Calculated properties

r²SCAN+rVV10 predicts that C2H8AuBrN4S2 (space group C2/c, #15) has a field gradient Vzz (Br) of -2.78 ×10²¹ V/m², a field gradient's asymmetry (Br) of 0.94, a quadrupole coupling size (Br) of 20.7 MHz and a highest NQR line (Br) of 11.8 MHz.
r²SCAN+rVV10 gives the 119Sn Mössbauer spectrum of La4SnSbTe2 (space group P2/m, #10) an isomer shift against CaSnO3 or SnO2 (Sn) of 1.97 mm/s, a quadrupole splitting (Sn) of -0.12 mm/s, a field gradient Vzz (Sn) of 1.43 ×10²¹ V/m² and a field gradient's asymmetry (Sn) of 0.39.
DFT-r2SCAN gives LaRh2SnP (space group P4/nmm, #129) an interband ε2 (0.5 eV) of 32, an interband ε2 (0.75 eV) of 41, an interband ε2 (1 eV) of 30, an interband ε2 (1.25 eV) of 23, an interband ε2 (1.5 eV) of 18 and an interband ε2 (2 eV) of 13.
r²SCAN+rVV10 gives Cs2(O2)Cl (space group C2/m, #12) an effective density of valence states at 300 K of 3.9e+20 per cm³, a distance to the next valence band of its spin of 2.62 eV and a distance to the valence top of the other spin of 0.45 eV.
r²SCAN+rVV10 predicts that C14H12CoN4O2 (space group C2/c, #15) has a site moments (Co) of 2.38 μB.
r²SCAN+rVV10 predicts that CaGa2Sb2 (space group P63/mmc) has an interband onset of 1.07 eV, a sunlight absorbed by an opaque piece of 57 %, a daylight through a 10 nm film of 24 %, a width of hyperbolic range of 0.00 eV and a mean interband ε2 from 800 to 2500 nm of 1.1.
DFT-r2SCAN predicts that KLiPa2S5 (space group I4/mcm) has an effective density of valence states at 300 K of 1.1e+20 per cm³, a distance to the next valence band of its spin of 0.12 eV and a distance to the valence top of the other spin of 1.60 eV.
r²SCAN+rVV10 predicts that CsNaBa2Cl6 (space group R3, #146) has a formation energy of -2.60 eV/atom.